First-principles data

Calculations on hexagonal TiReTe$_{4}$ (titanium rhenium telluride) (No. 187) (pressure: 2 GPa) with LDA yield a calculated E$_{gap}$ of 0.00 eV.